When I-42d AgGaS2(101) on Pnma LaYO3(100) is calculated with r2SCAN+rVV10 with HSE06 band edges, the valence offset (film less substrate) is 1.80 eV and the conduction offset (film less substrate) is -2.29 eV. We ran r2SCAN+rVV10 with HSE06 band edges on BeSiN2(010) grown on tetragonal HfO2(100) and found that its valence offset (film less substrate) is 1.26 eV and its conduction offset (film less substrate) is 1.46 eV. We ran r2SCAN+rVV10 with HSE06 band edges on P-4m2 InGaAs2(100) [zincblende (110)] on R-3m RbLuS2(10-14) and found that its valence offset (film less substrate) is 1.42 eV and its conduction offset (film less substrate) is -1.25 eV. When CeO2(111) grown on hexagonal BN(0001) is calculated with r2SCAN+rVV10 with HSE06 band edges, the valence offset (film less substrate) is -1.34 eV and the conduction offset (film less substrate) is -3.38 eV. We ran r2SCAN+rVV10 with HSE06 band edges on cubic HfO2(110) grown on InAs(110) and found that its valence offset (film less substrate) is -2.71 eV and its conduction offset (film less substrate) is 2.43 eV. When InBO3(10-14) grown on SiO2(001) [P41212] is calculated with r2SCAN+rVV10 with HSE06 band edges, the valence offset (film less substrate) is 0.15 eV and the conduction offset (film less substrate) is -2.65 eV. In the lab, the interface of Ge with CuGaSe2 shows a valence band offset of 0.62 eV (Ge's edge is the higher, amorphous Ge on fractured CuGaSe2, photoemission). When Ge(110) grown on CuGaSe2(110) is calculated with r2SCAN+rVV10 with HSE06 band edges, the valence offset (film less substrate) is 0.95 eV. When AlP(110) grown on Sr2Nb2O7(010) is calculated with r2SCAN+rVV10 with HSE06 band edges, the valence offset (film less substrate) is 3.27 eV and the conduction offset (film less substrate) is 1.48 eV.